Calculated properties

HSE06 hybrid DFT run on MgGa2Se3Te (P1), P1 order with 42% unlike pairs finished: theoretical band gap E_g = 2.24 eV
HISS run on La2YMn4Sn4 intermetallic (Immm, no. 71), under 2 GPa (remark: not the ground state) finished: cell volume per atom = 24.3 Å^3/atom
MACE-MPA-0 (machine-learned potential) run on Sc4RhCo2Hg (R-3m), +2.4% biaxial strain in the (0001) plane finished: energy relative to the unstrained structure = 8.903 meV atom⁻¹, ⟨σ_∥⟩ (tension positive) = 3.442 GPa
r2SCAN+D3(BJ) run on gallium hydride Ga5H9 (I4mm, no. 107) finished: E_form = 0.24 eV per atom
PET-OMat-S (machine-learned potential) run on ZrNbAg12Sb2 (I4/mmm) finished: elastic stiffness c44 = 37.92 GPa, Hill-averaged Poisson ratio = 0.398
MACE-MPA-0 (machine-learned potential) run on IrAgCuAl5 intermetallic (P3m1, no. 156) finished: E_form = -0.31 eV per atom
DFT (PBEsol) run on NbSCl2 (C2) finished: theoretical band gap E_g = 0.88 eV
r2SCAN meta-GGA run on NbAs (niobium arsenide) (Pnma, no. 62) finished: crystal density = 7.715 g/cm³, nearest-neighbor distance averaged over all atoms = 2.573 Å, cell parameter a = 6.298 Å, b = 3.538 Å, unit-cell parameter c = 6.484 Å, average nearest-neighbor distance at the 6-coordinate Nb site = 2.674 Å; vs observed: NbAs (tetragonal, I41md): density = 7.93 g/cm³